crystal	space group	method	highest magnetic moment on any atom [μ_B]	magnetization [T]	absolute DOS spin polarization at E<sub>F</sub> [%]	energy of the lowest non-ferromagnetic order relative to the ferromagnetic state [meV per magnetic atom]
HfV<sub>6</sub>Rh	P4/nmm	r2SCAN	1.03	0.00	0.00	-16